Computed values

1. tungsten carbide [P-6m2], Bi solute, element-rich limits at μi = μi(pure element) or where a vacancy formation energy reaches zero, other compounds neglected: PBEsol on r2SCAN geometries (remark: the same calculation in r2SCAN missed its lab check) equilibrium Ea for W-vacancy-assisted diffusion from the ground-state site, W-rich 10.04 eV, equilibrium activation energy for diffusion by the C vacancy mechanism, relative to its most stable site (W-rich limit) 8.75 eV, equilibrium activation energy for diffusion by the W vacancy mechanism, relative to its most stable site (C-rich limit) 9.55 eV, equilibrium Ea for C-vacancy-assisted diffusion from the ground-state site, C-rich 10.22 eV